Simulation summary

Compound	Case	Theory	H-C distance at the transition state (a bond that the reaction forms) [Å]	Zn-Ge distance at the transition state (a bond that the reaction forms) [Å]	Ge-H distance at the transition state (a bond that the reaction breaks) [Å]	Zn-C distance at the transition state (a bond that the reaction breaks) [Å]	Lower bound on the transition state's imaginary frequency [cm-1]
Ge(111) with each top-layer Ge atom bearing one H	reaction Ge-H* + ZnEt2 → Ge-ZnEt* + C2H6 (ligand exchange on a hydrogen-ended surface), 1.25 nm² cell	r2SCAN+rVV10	1.68	2.73	1.90	2.10	1015